Relaxed structures from a DFT study of interstitial O near the interface of SiO2 on Si(110)

They can include metastable forms and reference structures, such as a clean host or a free molecule. Learned potentials proposed many of the starting structures, and made any amorphous part.

A periodic cell (H6O74Si152, charge -2), relaxed in r2SCAN:
232
Lattice="10.8886 0 0 0 11.5491 0 -0.1241 0.8352 31.0585" pbc="T T T"
Si 1.55 4.135 0.511
Si 6.565 0.211 0.618
Si 1.489 0.338 0.616
Si 7.906 2.163 0.618
Si 2.905 2.219 0.71
Si 2.919 6.072 0.695
Si 7.998 6.125 0.656
Si 1.446 7.895 0.671
Si 2.685 9.87 0.667
Si 6.71 4.168 0.843
Si 8.066 9.963 0.833
Si 6.713 8.067 0.891
Si 5.129 0.262 2.4
Si 9.521 2.234 2.433
Si 0.067 4.14 2.428
Si 0.035 0.336 2.51
Si 9.562 6.077 2.463
Si 0.026 8.002 2.565
Si 4.026 2.285 2.743
Si 4.142 6.083 2.713
Si 3.907 9.864 2.658
Si 9.56 9.954 2.654
Si 5.46 4.143 2.79
Si 5.421 8.062 2.805
O 6.443 0.105 3.352
Si 1.331 0.323 4.52
Si 8.327 2.285 4.531
Si 1.332 4.165 4.48
Si 8.224 6.085 4.471
Si 2.678 2.241 4.619
Si 6.891 4.149 4.624
Si 2.707 6.077 4.56
Si 1.34 7.992 4.554
Si 6.888 8.037 4.633
Si 2.661 9.932 4.606
Si 8.36 9.875 4.692
Si 7.123 0.296 4.824
Si 9.54 6.075 6.449
Si 0.035 0.301 6.49
Si 5.482 0.298 6.511
Si 4.111 2.227 6.497
Si 9.613 2.258 6.49
Si 5.477 4.143 6.503
Si 0.048 4.18 6.457
Si 4.104 6.065 6.476
Si 0.061 7.945 6.527
Si 5.467 7.986 6.51
Si 4.111 9.926 6.482
Si 9.652 9.881 6.601
Si 1.405 0.283 8.406
Si 6.822 0.284 8.437
Si 2.754 2.205 8.411
Si 8.18 2.204 8.367
Si 1.405 4.145 8.386
Si 6.818 4.129 8.428
Si 2.777 6.044 8.415
Si 8.166 6.053 8.368
Si 1.423 7.96 8.437
Si 6.81 7.98 8.442
Si 2.757 9.898 8.412
Si 8.177 9.896 8.428
Si 4.092 2.186 10.342
Si 9.533 2.187 10.293
Si -0.007 4.111 10.278
Si 5.45 4.102 10.34
Si 4.111 6.037 10.34
Si 9.53 6.042 10.289
Si 0.006 7.954 10.325
Si 9.536 9.88 10.341
Si -0.002 11.804 10.302
Si 5.44 11.8 10.342
Si 5.448 7.964 10.36
Si 4.087 9.885 10.358
Si 2.69 2.162 12.226
Si 8.157 2.156 12.202
Si 1.341 4.103 12.208
Si 2.707 6.017 12.225
Si 8.156 6.019 12.203
Si 8.168 9.858 12.25
Si 1.339 11.788 12.241
Si 6.807 4.092 12.253
Si 1.341 7.944 12.271
Si 6.797 7.954 12.29
Si 2.702 9.863 12.269
Si 6.803 11.781 12.251
Si 4.065 2.134 14.127
Si 9.519 2.143 14.108
Si -0.035 4.074 14.117
Si 5.402 4.06 14.146
Si 4.076 6.015 14.134
Si 9.494 6.01 14.127
Si 5.411 11.77 14.144
Si -0.032 7.925 14.193
Si 5.402 7.943 14.207
Si 9.496 9.845 14.187
Si 4.03 9.857 14.226
Si -0.028 11.764 14.164
Si 8.188 2.144 16.028
Si 1.439 4.047 15.951
Si 2.696 6.008 16.02
Si 8.05 5.997 15.981
Si 2.753 2.105 16.061
Si 6.76 4.04 16.058
Si 8.06 9.852 16.057
Si 1.306 11.792 16.108
Si 6.762 11.8 16.062
Si 1.285 7.915 16.16
Si 6.686 7.936 16.188
Si 2.654 9.843 16.173
Si 0.14 4.143 17.836
Si 9.473 5.893 17.802
Si 9.605 2.28 17.928
Si 4.092 2.129 18.008
Si 5.428 4.058 18.006
Si 4.011 5.941 17.952
Si 10.66 7.914 18.005
Si 9.397 9.919 17.957
Si 5.434 11.748 17.998
Si -0.069 11.775 18.034
Si 5.266 7.894 18.142
Si 3.967 9.929 18.161
O 8.574 5.467 19.137
H 3.19 2.13 19.201
O 8.579 2.712 19.162
O 0.958 4.304 19.285
O 3.057 5.928 19.302
O 6.407 11.677 19.34
O 6.344 4.081 19.395
O 8.524 10.056 19.368
O 0.83 11.569 19.411
O 6.077 7.638 19.588
O 3.105 10.237 19.56
Si 7.929 4.094 19.706
Si 1.866 5.303 20.179
Si 0.256 7.889 20.286
Si 7.418 10.821 20.252
Si 1.741 10.623 20.357
O 1.006 6.528 20.796
O 1.03 9.233 20.781
H 9.823 7.911 20.945
Si 6.09 8.164 21.104
O 6.649 9.681 21.115
O 8.238 4.096 21.276
O 8.073 11.865 21.307
O 2.482 4.468 21.409
O 1.937 11.441 21.739
O 4.609 8.212 21.781
O 6.95 7.182 22.093
O 4.943 3.966 22.334
O 3.092 2.084 22.39
Si 3.344 3.679 22.485
Si 8.701 4.583 22.719
Si 7.69 0.822 22.791
O 6.589 1.997 22.799
O 9.165 6.143 22.793
Si 2.067 0.961 22.938
O 9.954 3.714 23.227
Si 8.085 7.261 23.261
O 0.695 1.682 23.422
Si 6.061 3.404 23.378
Si 4.443 8.335 23.384
O 8.409 8.856 23.416
O 9.018 1.275 23.569
O 7.351 4.359 23.616
O 7.012 11.16 23.587
O 3.2 9.273 23.766
Si 10.2 2.292 23.962
O 2.912 4.107 23.997
O 4.13 6.862 24
O 5.815 8.921 24.03
Si 7.23 9.698 24.187
O 2.66 11.763 24.253
H 0.365 9.175 24.616
O 0.774 10.042 24.622
O 5.289 3.269 24.811
O 7.819 6.861 24.832
Si 2.372 10.251 24.758
Si 3.838 3.817 25.3
Si 3.602 6.708 25.527
O 10.12 2.559 25.568
O 2.002 6.995 25.599
O 7.622 9.889 25.744
O 10.294 7.21 25.882
O 9.098 4.928 26.114
O 3.964 5.233 26.085
Si 8.818 6.521 26.066
O 3.121 2.708 26.209
O 2.857 10.018 26.291
H 6.787 12.241 26.315
O 4.364 7.843 26.376
Si 9.459 3.474 26.733
Si 0.809 7.057 26.688
Si 6.811 10.855 26.782
O 5.315 10.294 26.886
Si 4.085 9.289 27.056
O 8.106 2.852 27.376
O 8.16 7.105 27.416
O 1.322 1.3 27.57
O 0.874 5.746 27.598
Si 2.59 2.29 27.665
O 1.038 8.3 27.679
O 10.459 3.605 28.003
O 7.479 10.766 28.248
O 9.834 11.997 28.353
O 3.755 1.519 28.474
O 2.155 3.629 28.473
O 9.704 9.395 28.506
Si 0.787 4.488 28.59
O 3.901 8.947 28.625
O 5.86 3.043 28.734
Si 7.428 3.428 28.74
O 7.467 5.027 28.703
Si 7.456 6.624 28.79
Si 0.51 12.116 28.76
O 5.937 7.191 28.853
Si 0.377 9.162 28.863
O 1.105 10.612 28.925
Si 8.931 10.76 28.912
Si 4.82 2.107 29.537
Si 4.79 8.035 29.642
O 8.238 2.916 30.054
O 0.577 4.945 30.121
O 8.32 7.07 30.093
O 5.691 0.919 30.193
O 0.643 1.341 30.173
O 0.498 8.461 30.305
O 3.782 7.031 30.413
O 8.871 10.854 30.514
H 3.55 10.755 30.62
O 4.015 2.95 30.654
O 5.54 9.026 30.665
H 5.605 5.07 30.784

A periodic cell (H6O74Si152, charge -2), relaxed in r2SCAN:
232
Lattice="10.8886 0 0 0 11.5491 0 -0.1241 0.8352 31.0585" pbc="T T T"
Si 7.732 9.88 0.51
Si 1.513 0.279 0.639
Si 1.427 4.02 0.607
Si 7.925 6.106 0.643
Si 1.427 7.853 0.65
Si 7.916 2.118 0.663
Si 2.785 5.935 0.676
Si 6.479 7.952 0.737
Si 2.719 9.82 0.712
Si 2.879 2.18 0.817
Si 6.517 0.25 0.859
Si 6.699 4.114 0.881
O 8.691 9.439 1.713
Si 0.038 0.251 2.534
Si 9.479 2.123 2.474
Si 10.846 4.066 2.485
Si 9.504 6.039 2.465
Si 4.049 6.006 2.686
Si 0.142 7.838 2.66
Si 3.967 9.837 2.718
Si 5.315 0.205 2.823
Si 4.044 2.174 2.826
Si 5.395 4.088 2.798
Si 5.373 7.963 2.779
Si 9.753 9.788 2.902
Si 8.172 2.149 4.485
Si 1.276 4.084 4.496
Si 8.185 6.013 4.477
Si 1.309 0.234 4.553
Si 6.833 0.215 4.609
Si 6.837 4.091 4.613
Si 2.712 5.948 4.61
Si 1.389 7.865 4.634
Si 6.84 7.951 4.605
Si 2.647 9.844 4.629
Si 2.636 2.169 4.661
Si 8.236 9.859 4.702
Si 9.512 2.166 6.439
Si 9.507 6.022 6.445
Si -0.019 0.244 6.499
Si 5.446 0.242 6.513
Si 4.085 2.18 6.518
Si 5.471 4.082 6.531
Si 10.855 4.093 6.452
Si 4.115 6.001 6.501
Si -0.007 7.918 6.528
Si 5.449 7.941 6.514
Si 4.085 9.872 6.5
Si 9.546 9.86 6.609
Si 1.379 0.268 8.4
Si 6.807 0.263 8.429
Si 2.73 2.19 8.432
Si 8.17 2.177 8.384
Si 1.364 4.116 8.362
Si 6.82 4.106 8.437
Si 2.742 6.026 8.412
Si 8.158 6.036 8.384
Si 1.385 7.953 8.422
Si 6.799 7.962 8.435
Si 2.736 9.881 8.431
Si 8.163 9.878 8.487
Si 4.098 2.208 10.342
Si 9.555 2.2 10.285
Si 0.007 4.129 10.289
Si 5.455 4.124 10.349
Si 4.107 6.053 10.322
Si 9.546 6.061 10.281
Si 0.024 7.972 10.346
Si 0.022 11.823 10.329
Si 5.449 11.825 10.347
Si 5.454 7.974 10.364
Si 4.103 9.903 10.351
Si 9.565 9.904 10.361
Si 2.729 2.223 12.25
Si 8.191 2.214 12.204
Si 1.378 4.16 12.204
Si 6.838 4.151 12.243
Si 2.749 6.07 12.239
Si 8.193 6.076 12.21
Si 1.385 11.841 12.248
Si 6.837 11.837 12.24
Si 1.389 8 12.267
Si 6.835 8.013 12.276
Si 2.748 9.918 12.283
Si 8.206 9.917 12.269
Si 4.129 2.227 14.132
Si 9.58 2.232 14.094
Si 0.024 4.162 14.122
Si 4.145 6.112 14.132
Si 9.557 6.102 14.119
Si 5.467 4.154 14.157
Si 0.031 8.013 14.198
Si 5.471 8.037 14.209
Si 4.097 9.948 14.225
Si 9.559 9.933 14.187
Si 0.034 11.854 14.176
Si 5.472 11.862 14.155
Si 1.519 4.152 15.941
Si 8.266 2.244 16.022
Si 2.771 6.112 16.02
Si 8.128 6.104 15.982
Si 2.83 2.21 16.074
Si 6.847 4.144 16.054
Si 8.134 9.954 16.062
Si 1.377 11.896 16.113
Si 6.835 11.902 16.063
Si 1.362 8.017 16.152
Si 6.76 8.039 16.183
Si 2.728 9.948 16.176
Si 0.217 4.231 17.825
Si 9.553 5.982 17.794
Si 9.684 2.37 17.913
Si 4.178 2.233 18.015
Si 5.514 4.159 18.002
Si 4.078 6.024 17.95
Si 10.737 8.002 17.992
Si 9.467 9.997 17.96
Si 5.503 11.838 18.002
Si -0.004 11.861 18.044
Si 5.328 7.979 18.132
Si 4.036 10.02 18.16
O 8.642 2.801 19.133
O 8.664 5.56 19.138
H 3.28 2.25 19.213
O 1.032 4.38 19.276
O 3.151 5.974 19.32
O 6.469 11.734 19.346
O 6.424 4.192 19.396
O 8.563 10.081 19.356
O 0.898 11.66 19.42
O 6.129 7.682 19.576
O 3.169 10.324 19.559
Si 8.011 4.184 19.694
Si 1.939 5.367 20.182
Si 7.461 10.842 20.245
Si 0.318 7.95 20.271
Si 1.797 10.689 20.352
O 1.082 6.599 20.786
O 1.087 9.297 20.759
H 9.888 7.959 20.938
Si 6.103 8.193 21.096
O 6.67 9.711 21.106
O 8.332 4.153 21.26
O 8.137 11.87 21.301
O 2.509 4.52 21.43
O 4.598 8.224 21.73
O 1.968 11.468 21.757
O 6.946 7.204 22.096
O 4.962 3.989 22.327
O 3.109 2.107 22.374
Si 3.365 3.7 22.487
O 6.626 2.022 22.743
Si 8.747 4.615 22.723
Si 7.718 0.837 22.769
O 9.18 6.183 22.819
Si 2.095 0.988 22.951
Si 6.095 3.417 23.346
O 9.983 3.738 23.258
Si 8.063 7.269 23.283
Si 4.37 8.334 23.329
O 0.72 1.699 23.443
O 8.362 8.865 23.464
O 7.005 11.184 23.548
O 9.035 1.29 23.563
O 7.377 4.376 23.582
O 3.125 9.273 23.714
O 4.021 6.858 23.929
Si 10.216 2.301 23.974
O 2.937 4.072 24.016
O 5.734 8.95 23.97
Si 7.148 9.718 24.16
O 2.699 11.783 24.261
H 0.354 9.249 24.619
O 0.775 10.108 24.683
O 5.343 3.264 24.786
O 7.768 6.832 24.836
Si 2.383 10.27 24.755
Si 3.896 3.795 25.3
Si 3.567 6.682 25.483
O 10.112 2.534 25.581
O 1.971 6.952 25.679
O 7.427 9.911 25.736
O 10.235 7.119 25.899
O 9.004 4.856 26.127
O 3.996 5.23 26.051
Si 8.748 6.453 26.076
H 6.171 12.121 26.094
O 3.251 2.682 26.255
O 4.395 7.821 26.257
O 2.928 10.008 26.266
Si 0.741 7.04 26.734
Si 6.583 10.875 26.742
Si 9.426 3.42 26.753
Si 4.024 9.152 27.096
O 5.309 10.076 27.301
O 8.102 2.752 27.42
O 8.064 7.028 27.42
O 1.386 1.314 27.553
Si 2.637 2.314 27.693
O 0.798 5.8 27.738
O 0.886 8.347 27.65
O 10.447 3.587 27.996
O 7.497 11.176 28.02
O 9.904 12.123 28.308
O 2.153 3.675 28.425
O 9.607 9.531 28.467
O 3.728 1.539 28.595
Si 0.756 4.465 28.628
O 3.63 8.578 28.559
O 7.458 4.912 28.717
Si 0.568 12.147 28.747
Si 7.448 3.314 28.801
Si 7.366 6.507 28.783
O 5.808 6.977 28.83
Si 8.884 10.955 28.762
O 5.899 2.884 28.878
Si 0.27 9.219 28.851
O 1.088 10.619 28.894
Si 4.56 7.707 29.578
Si 4.74 2.131 29.706
O 8.28 2.839 30.114
O 8.225 7.006 30.069
O 0.71 1.33 30.18
O 0.515 4.789 30.186
O 3.593 6.661 30.343
O 0.382 8.547 30.315
O 8.625 11.043 30.337
O 5.394 0.951 30.578
O 5.174 8.729 30.648
H 3.528 10.683 30.62
O 3.913 3.117 30.681
H 5.63 4.983 30.793

A periodic cell (H6O74Si152, charge +1, net moment 1 μB), relaxed in r2SCAN:
232
Lattice="10.8886 0 0 0 11.5491 0 -0.1241 0.8352 31.0585" pbc="T T T"
Si 7.769 9.928 0.483
Si 1.549 0.323 0.604
Si 7.956 2.163 0.64
Si 1.453 4.062 0.577
Si 2.825 5.972 0.648
Si 7.968 6.158 0.617
Si 1.468 7.897 0.618
Si 6.512 8.003 0.712
Si 2.761 9.865 0.677
Si 6.556 0.295 0.845
Si 2.914 2.229 0.792
Si 6.744 4.167 0.86
O 8.718 9.492 1.705
Si 0.087 0.305 2.516
Si 9.516 2.175 2.459
Si -0.005 4.115 2.463
Si 9.54 6.094 2.451
Si 0.184 7.889 2.634
Si 4.089 6.061 2.667
Si 4.003 9.892 2.692
Si 5.355 0.256 2.809
Si 4.081 2.229 2.807
Si 5.439 4.139 2.777
Si 5.416 8.015 2.761
Si 9.79 9.84 2.875
Si 1.346 0.286 4.538
Si 8.209 2.192 4.466
Si 1.308 4.131 4.481
Si 8.225 6.056 4.461
Si 6.864 0.263 4.599
Si 2.676 2.215 4.643
Si 6.868 4.137 4.601
Si 2.743 5.998 4.584
Si 1.415 7.92 4.617
Si 6.874 7.995 4.593
Si 2.688 9.889 4.607
Si 8.271 9.903 4.681
Si 9.531 2.2 6.432
Si -0.003 4.124 6.44
Si 9.528 6.056 6.44
Si 0.013 0.276 6.487
Si 5.472 0.268 6.502
Si 4.102 2.208 6.513
Si 5.497 4.108 6.515
Si 4.125 6.027 6.489
Si 0.019 7.953 6.513
Si 5.477 7.965 6.494
Si 4.102 9.899 6.494
Si 9.565 9.898 6.6
Si 1.386 0.28 8.405
Si 6.812 0.273 8.43
Si 2.747 2.198 8.43
Si 8.184 2.186 8.376
Si 1.372 4.125 8.369
Si 6.825 4.118 8.438
Si 2.753 6.034 8.403
Si 8.175 6.044 8.377
Si 1.388 7.964 8.427
Si 6.806 7.971 8.438
Si 2.746 9.889 8.424
Si 8.172 9.886 8.477
Si 9.542 2.193 10.297
Si 0.011 4.119 10.295
Si 4.093 6.044 10.337
Si 9.536 6.052 10.3
Si 0.019 11.811 10.331
Si 5.451 11.814 10.349
Si 4.089 2.199 10.356
Si 5.458 4.114 10.354
Si 0.024 7.962 10.351
Si 5.453 7.965 10.367
Si 4.088 9.895 10.364
Si 9.546 9.892 10.37
Si 8.174 2.185 12.218
Si 1.359 4.128 12.226
Si 8.177 6.046 12.224
Si 2.713 2.189 12.262
Si 6.818 4.122 12.267
Si 2.731 6.042 12.251
Si 1.367 7.971 12.29
Si 6.813 7.98 12.296
Si 2.73 9.889 12.296
Si 8.188 9.887 12.281
Si 1.361 11.813 12.266
Si 6.816 11.809 12.26
Si 9.544 2.187 14.12
Si -0.002 4.114 14.143
Si 9.524 6.056 14.144
Si 4.093 2.178 14.158
Si 5.439 4.103 14.18
Si 4.11 6.061 14.155
Si 0.007 7.967 14.222
Si 5.441 7.985 14.226
Si 4.062 9.899 14.249
Si 9.525 9.886 14.21
Si 0.004 11.808 14.194
Si 5.444 11.813 14.172
Si 8.227 2.191 16.046
Si 1.478 4.098 15.972
Si 8.089 6.045 16
Si 2.736 6.054 16.043
Si 2.791 2.155 16.1
Si 6.801 4.089 16.089
Si 8.098 9.897 16.081
Si 1.341 11.841 16.136
Si 6.802 11.848 16.081
Si 1.325 7.96 16.185
Si 6.724 7.984 16.207
Si 2.691 9.891 16.199
Si 9.516 5.937 17.819
Si 9.644 2.32 17.946
Si 0.181 4.183 17.864
Si 4.136 2.176 18.047
Si 5.467 4.108 18.049
Si 4.039 5.982 17.984
Si 10.704 7.95 18.028
Si 9.433 9.944 17.983
Si 5.474 11.79 18.025
Si -0.04 11.81 18.069
Si 5.297 7.932 18.165
Si 4.005 9.97 18.187
O 8.586 2.759 19.135
O 8.597 5.516 19.128
H 3.226 2.175 19.231
O 1.002 4.334 19.297
O 3.079 5.965 19.317
O 6.459 11.698 19.338
O 6.381 4.14 19.428
O 8.537 10.041 19.366
O 0.87 11.601 19.423
O 6.113 7.652 19.585
O 3.139 10.282 19.566
Si 7.971 4.142 19.725
Si 1.901 5.329 20.215
Si 0.284 7.914 20.321
Si 7.445 10.819 20.267
Si 1.776 10.653 20.382
O 1.026 6.549 20.812
O 1.069 9.257 20.777
H 9.841 7.945 20.951
Si 6.086 8.168 21.114
O 6.643 9.69 21.105
O 8.347 4.127 21.268
O 8.133 11.858 21.292
O 2.514 4.492 21.434
O 4.579 8.199 21.728
O 1.96 11.456 21.758
O 6.942 7.183 22.095
O 4.972 3.982 22.324
O 3.125 2.088 22.363
Si 3.38 3.679 22.498
O 6.646 2.027 22.728
Si 8.76 4.612 22.732
Si 7.729 0.838 22.768
O 9.185 6.183 22.802
Si 2.106 0.981 22.955
Si 6.109 3.415 23.345
O 10.001 3.74 23.259
Si 8.067 7.265 23.277
Si 4.364 8.328 23.332
O 0.736 1.701 23.437
O 8.356 8.864 23.442
O 9.055 1.288 23.547
O 7.011 11.185 23.54
O 7.388 4.381 23.582
O 3.112 9.259 23.709
O 4.038 6.852 23.939
Si 10.232 2.299 23.968
O 2.954 4.057 24.022
O 5.731 8.956 23.952
Si 7.148 9.718 24.15
O 2.711 11.773 24.258
H 0.339 9.261 24.616
O 0.771 10.115 24.689
O 5.365 3.26 24.786
O 7.787 6.835 24.833
Si 2.38 10.264 24.752
Si 3.922 3.797 25.302
Si 3.594 6.683 25.494
O 10.128 2.533 25.576
O 2 6.958 25.691
O 7.428 9.908 25.728
O 10.264 7.145 25.887
O 9.042 4.875 26.123
O 4.022 5.229 26.058
Si 8.783 6.471 26.062
H 6.198 12.14 26.08
O 3.285 2.688 26.267
O 4.422 7.824 26.272
O 2.93 10.005 26.262
Si 9.454 3.434 26.738
Si 0.763 7.062 26.728
Si 6.594 10.888 26.726
Si 4.041 9.167 27.084
O 5.314 10.104 27.297
O 8.123 2.783 27.413
O 8.104 7.052 27.41
O 1.413 1.334 27.555
Si 2.659 2.338 27.695
O 0.802 5.829 27.748
O 0.911 8.368 27.653
O 10.469 3.595 27.994
O 7.507 11.184 28.013
O 9.922 12.147 28.289
O 2.171 3.696 28.437
O 9.624 9.55 28.472
O 3.74 1.572 28.624
Si 0.771 4.485 28.613
O 3.653 8.607 28.562
Si 8.902 10.978 28.736
Si 0.582 12.171 28.734
Si 7.482 3.351 28.787
O 7.5 4.95 28.753
Si 7.411 6.545 28.769
O 5.856 7.02 28.842
Si 0.29 9.244 28.839
O 5.932 2.925 28.884
O 1.102 10.646 28.917
Si 4.594 7.742 29.561
Si 4.769 2.178 29.699
O 8.314 2.868 30.109
O 8.269 7.061 30.061
O 0.716 1.362 30.176
O 0.53 4.812 30.183
O 3.637 6.686 30.339
O 0.406 8.573 30.315
O 8.657 11.088 30.321
O 5.413 1.005 30.594
H 3.584 10.736 30.6
O 3.965 3.179 30.689
O 5.184 8.756 30.663
H 5.656 5.036 30.791

A periodic cell (H6O74Si152), relaxed in r2SCAN:
232
Lattice="10.8886 0 0 0 11.5491 0 -0.1241 0.8352 31.0585" pbc="T T T"
O 7.718 11.068 0.411
Si 1.525 0.325 0.613
Si 7.872 2.342 0.612
Si 1.487 4.129 0.563
Si 7.975 6.132 0.647
Si 1.498 7.893 0.64
Si 2.896 6.041 0.699
Si 2.751 9.879 0.708
Si 6.487 0.495 0.789
Si 2.878 2.256 0.76
Si 8.354 9.629 0.758
Si 6.643 4.264 0.859
Si 6.678 8.035 0.901
Si 9.475 2.206 2.41
Si 0.015 0.305 2.476
Si 0.011 4.117 2.455
Si 9.525 6.049 2.463
Si 0.076 7.91 2.554
Si 4.079 6.028 2.727
Si 9.652 9.845 2.661
Si 4.001 9.868 2.703
Si 5.352 0.227 2.779
Si 4.067 2.199 2.768
Si 5.41 4.119 2.806
Si 5.388 7.98 2.811
Si 8.198 2.194 4.45
Si 1.296 0.287 4.498
Si 1.294 4.119 4.482
Si 8.199 6.044 4.47
Si 1.339 7.939 4.547
Si 8.211 9.887 4.545
Si 6.842 0.263 4.573
Si 2.652 2.203 4.606
Si 6.854 4.117 4.611
Si 2.676 6.023 4.587
Si 6.845 7.969 4.621
Si 2.641 9.896 4.585
Si 9.51 2.19 6.422
Si 10.861 4.119 6.435
Si 9.511 6.045 6.436
Si -0.02 0.272 6.455
Si 5.445 0.267 6.478
Si 4.074 2.195 6.487
Si 5.452 4.112 6.502
Si 4.082 6.03 6.479
Si -0.019 7.963 6.472
Si 5.434 7.968 6.506
Si 4.064 9.898 6.475
Si 9.52 9.893 6.491
Si 1.355 0.27 8.38
Si 6.785 0.269 8.409
Si 2.716 2.195 8.406
Si 8.149 2.192 8.359
Si 1.35 4.118 8.361
Si 6.793 4.116 8.422
Si 2.717 6.041 8.395
Si 8.143 6.048 8.367
Si 1.358 7.967 8.392
Si 6.781 7.971 8.432
Si 2.718 9.895 8.411
Si 8.146 9.893 8.404
Si 4.065 2.196 10.334
Si 9.515 2.192 10.282
Si -0.018 4.124 10.285
Si 5.428 4.121 10.339
Si 4.069 6.047 10.324
Si 9.512 6.051 10.287
Si -0.005 7.971 10.322
Si 4.066 9.894 10.35
Si 9.52 9.892 10.316
Si -0.011 11.818 10.306
Si 5.426 11.819 10.332
Si 5.429 7.973 10.362
Si 2.687 2.197 12.242
Si 8.15 2.193 12.207
Si 1.337 4.131 12.216
Si 2.705 6.052 12.238
Si 8.155 6.054 12.217
Si 8.167 9.895 12.243
Si 1.337 11.814 12.245
Si 6.796 11.81 12.243
Si 6.796 4.125 12.25
Si 1.343 7.976 12.266
Si 6.794 7.983 12.288
Si 2.706 9.899 12.282
Si 4.074 2.183 14.138
Si 9.524 2.193 14.113
Si -0.021 4.123 14.139
Si 4.089 6.069 14.142
Si 9.506 6.061 14.139
Si 5.417 4.113 14.163
Si -0.014 7.978 14.204
Si 5.424 7.995 14.223
Si 4.044 9.905 14.236
Si 9.505 9.892 14.181
Si -0.017 11.817 14.175
Si 5.426 11.822 14.16
Si 8.211 2.203 16.045
Si 1.462 4.106 15.971
Si 2.718 6.067 16.033
Si 8.077 6.054 16.006
Si 2.774 2.165 16.082
Si 6.784 4.098 16.073
Si 8.084 9.909 16.065
Si 1.325 11.85 16.119
Si 6.786 11.856 16.075
Si 1.306 7.971 16.172
Si 6.711 7.993 16.208
Si 2.676 9.903 16.193
Si 9.503 5.941 17.829
Si 9.631 2.333 17.949
Si 0.175 4.194 17.872
Si 4.121 2.185 18.03
Si 5.451 4.118 18.027
Si 4.028 5.996 17.971
Si 10.685 7.963 18.021
Si 9.418 9.961 17.971
Si 5.466 11.804 18.025
Si -0.052 11.824 18.054
Si 5.285 7.946 18.172
Si 3.994 9.984 18.183
H 3.212 2.192 19.216
O 8.591 2.768 19.159
O 8.595 5.52 19.151
O 1.003 4.339 19.308
O 3.072 5.982 19.309
O 6.367 4.143 19.407
O 8.529 10.078 19.363
O 0.859 11.613 19.412
O 6.444 11.721 19.351
O 6.075 7.665 19.611
O 3.13 10.296 19.568
Si 7.951 4.147 19.733
Si 1.901 5.346 20.214
Si 0.275 7.928 20.31
Si 7.437 10.841 20.273
Si 1.762 10.669 20.373
O 1.021 6.565 20.806
O 1.057 9.272 20.773
H 9.836 7.954 20.951
Si 6.099 8.186 21.137
O 6.65 9.707 21.115
O 8.268 4.132 21.292
O 8.112 11.859 21.33
O 2.534 4.534 21.443
O 4.624 8.233 21.821
O 1.938 11.475 21.752
O 6.975 7.202 22.102
O 3.1 2.117 22.348
O 4.981 3.974 22.359
Si 3.381 3.701 22.508
Si 8.729 4.598 22.749
Si 7.73 0.822 22.817
O 6.637 2.003 22.784
O 9.187 6.159 22.81
Si 2.099 0.998 22.948
O 9.982 3.724 23.243
Si 8.107 7.28 23.277
Si 6.098 3.392 23.394
Si 4.462 8.339 23.431
O 8.424 8.875 23.422
O 0.74 1.711 23.474
O 9.066 1.276 23.574
O 7.38 4.356 23.641
O 7.048 11.176 23.634
O 3.205 9.26 23.816
Si 10.228 2.306 23.989
O 2.954 4.073 24.034
O 4.17 6.852 24.024
O 5.833 8.938 24.071
Si 7.256 9.707 24.224
O 2.743 11.795 24.232
H 0.375 9.29 24.743
O 0.823 10.136 24.681
O 5.328 3.204 24.82
O 7.84 6.879 24.844
Si 2.428 10.304 24.783
Si 3.889 3.764 25.329
Si 3.613 6.637 25.534
O 10.106 2.57 25.593
O 1.99 6.772 25.563
O 7.68 9.857 25.776
O 10.307 7.233 25.917
O 9.097 4.94 26.135
O 4.054 5.184 26.1
Si 8.831 6.536 26.084
O 3.172 2.66 26.252
O 2.947 10.112 26.309
O 4.27 7.809 26.417
H 6.902 12.143 26.612
Si 9.427 3.479 26.749
Si 0.842 7.007 26.67
Si 6.894 10.713 26.92
O 5.395 10.167 26.987
Si 4.08 9.267 27.093
O 8.068 2.854 27.386
O 8.141 7.095 27.431
O 1.256 1.317 27.57
O 1.3 8.271 27.567
Si 2.537 2.295 27.681
O 0.748 5.799 27.712
O 10.396 3.596 28.044
O 9.945 9.239 28.285
O 2.096 3.668 28.42
O 7.579 10.444 28.369
O 9.831 11.838 28.495
O 3.639 1.546 28.604
Si 0.72 4.484 28.622
Si 7.385 3.416 28.748
O 7.305 5.013 28.671
O 3.853 8.947 28.669
Si 0.603 9.108 28.749
O 5.862 2.888 28.824
Si 7.407 6.606 28.777
Si 0.527 12.061 28.77
O 5.914 7.229 28.866
Si 9.081 10.45 28.914
O 1.23 10.599 28.877
Si 4.673 2.196 29.656
Si 4.758 8.037 29.662
O 8.235 3.011 30.08
O 8.293 7.009 30.09
O 0.679 1.29 30.183
O 0.532 4.868 30.182
O 0.697 8.427 30.211
O 3.783 7.001 30.444
O 9.176 10.191 30.513
O 5.29 1.068 30.628
O 3.881 3.241 30.606
H 3.567 10.721 30.627
O 5.495 9.03 30.702
H 5.557 5.139 30.789
